Computed values

With rev-vdW-DF2, we obtain for the surface reaction CH3CH(CH3)OH(ads) → CH3C(CH3)OH(ads) + H(ads) on Mo(110) precovered with 2.3 ethylcyclopentadienyl groups per nm² (simulation cell of 1.75 nm² in the surface plane) a C-H distance in the transition state (breaking bond) of 1.66 Å, a magnitude of the transition state's imaginary frequency (rigid slab) of 714 cm-1, a net Bader charge on the adsorbate in the transition state of -0.51 e and a zero-point correction to the forward barrier of -0.20 eV.